SevenNet-l3i5 (machine-learned potential) predicts that Sc3SnN2 in P63/mmc has a formation energy of -1.5 eV per atom.
r2SCAN+D3(BJ) gives 1T-hafnium ditelluride in P-3m1, No. 164 ((0001) plane strained biaxially by -3.6%) a strain normal to the (0001) plane of 1.744 %.